Simulation summary

C10H8ClMnN3O2 [P-1], (100) surface, ending in 2 H over H, from the bulk band edges / HSE06 hybrid DFT / VBM depth below vacuum: 5.63 eV
tetragonal ordered Sr2Mg0.5Zn0.5 [No. 123], (100) slab, Sr2Zn termination above Sr2Mg / r2SCAN meta-GGA / vacuum work function: 2.79 eV
trigonal ordered MgSe0.5S0.5 [No. 156], (10-10) slab, MgS termination above MgSe, from the bulk band edges / r2SCAN meta-GGA / conduction band minimum below the vacuum level: 2.74 eV
orthorhombic CdAsP [No. 24], Se dopant on a P site / r2SCAN with HSE06 band edges / charge-state transition level (+/0) referenced to the VBM: 1.13 eV / charge-state transition level (+/0) under the CBM: 0.02 eV
rhombohedral boron subarsenide (B6As) [No. 166], B vacancy, Wyckoff position 18h (0.1, 0.9, 0.38) / r2SCAN with HSE06 band edges (remark: further charges may be stable) / charge-state transition level (−/2−) referenced to the VBM: 2.89 eV / charge-state transition level (−/2−) under the CBM: 0.51 eV
monoclinic barium monofluorophosphate (BaPO3F) [No. 14], (10-1) slab, OF termination above F / r2SCAN meta-GGA / filled surface-state level above Ev: 0.21 eV / offset of the empty surface band minimum below the bulk CBM: 0.21 eV / scalar surface stress ½ Tr f (positive if tensile): 0.6 N/m
sillimanite (Al2SiO5) [No. 62], (001) slab, AlSiO2 termination above 2 O, from the bulk band edges / r2SCAN meta-GGA / VBM depth below vacuum: 8.85 eV
alpha-quartz silica, Hf–Al defect pair (Hf_Si–Al_Si) / HSE06 hybrid DFT / pair binding energy for Fermi energy at mid-gap (> 0 is attractive): -0.17 eV / pair binding energy for Fermi energy at the conduction band edge (> 0 is attractive): -0.17 eV / pair binding energy for neutral pair from neutral constituents (> 0 is attractive): 0.13 eV
orthorhombic copper(I) dicyanamide (CuC2N3) [No. 63], (010) slab, N termination above 2 C, from the bulk band edges / r2SCAN+rVV10 / conduction band minimum below the vacuum level: 3.71 eV
trigonal Ra2SrSe3 [No. 164], F dopant on a Se site, 2d site at (1/3, 2/3, 0.85) / HSE06 hybrid DFT / charge-state transition level (+/0) referenced to the VBM: 2.92 eV / charge-state transition level (+/0) under the CBM: 0.04 eV
monoclinic zirconia, vacancy-mediated Mg diffusion on the Zr sublattice, -6 charge state / RPA+ on r2SCAN's orbitals (remark: The guest and the vacancy have formal charges of one sign, so they may repel, and be kept together only by the definition; this method missed its lab check) / E_mig for diffusion along [0 0 1]: 1.93 eV
CaF2 [Fm-3m], Cr migration by the interstitial mechanism, fluorite-type, charge +1, unpaired electrons: 5 / HSE06 hybrid DFT (remark: r2SCAN's barrier changed by -0.31 eV from the smaller supercell to the larger, so it may not be converged in the cell's size) / energy barrier for three-dimensional migration: 1.61 eV